DFT results

1. copper in Fm3̄m, Zr_Cu + H_i defect complex, supercell size: 108 sites: PBEsol on rescaled r²SCAN geometries (remark: not checked against measurements) E_bind for the most energetically favourable geometry found (positive if bound) 0.029 eV